DFT results

Tl3UGe2Se6 (C2/m); r²SCAN+rVV10; magnetic moment per atom 0.00 μB/atom